Formula  Symmetry  Case  Functional  Root-mean-square displacement of Zn along one axis at 298 K by r2SCAN [Å]
orthorhombic Zr3Ag4Zn2  No. 66  -  r²SCAN+rVV10, harmonic  0.089
Ca5ZnO6  C2/m  element: Zn  r²SCAN, harmonic  0.151
orthorhombic La3ZnSn2  No. 62  -  r²SCAN+rVV10, harmonic  0.116